DFT results

tetragonal CrPdAl2 (space group #123) by DFT-r2SCAN -> largest spin magnetic moment in an atom-centered sphere 3.29 μB
Mg2MnVO6 (space group P1) by r²SCAN+U -> total magnetic moment per atom 0.4 Bohr magnetons per atom
hexagonal Pr2Ni12P7 (space group #174) by DFT-r2SCAN -> Pr 5d PDOS at EF (states/eV/Pr atom) 0.40, Ni 3d PDOS at EF (states/eV/Ni atom) 0.50, P 3p PDOS at EF (states/eV/P atom) 0.25
monoclinic Sc2Hf2N3 (space group #12) by DFT-r2SCAN -> plasma frequency 3.04 eV, root-mean-square Fermi velocity 3.81 ×10⁵ m/s, product of electrical resistivity ρ and carrier mean free path λ 21.5 ×10⁻¹⁶ Ω m², minimum plasma frequency 2.93 eV, largest principal value of ωp 3.21 eV, electrical resistivity times electron mean free path (ρ·λ) for transport along the best axis 20.9 ×10⁻¹⁶ Ω m²